Q: What does r²SCAN give for the (71-1) surface of Al4TiO8 (space group C2/m) (ending in Al4TiO8 over Al4TiO8, from the bulk band edges)?
A: The E_vac − E_CBM is 5.05 eV.

Q: What does HSE give for S on In's site in Bi2In4S9 (space group P-3c1) (site 4d at 1/3 2/3 0.02)?
A: The (+1/-1) defect level above the top of the valence band is 0.91 eV and the (+1/-1) defect level below the bottom of the conduction band is 1.05 eV.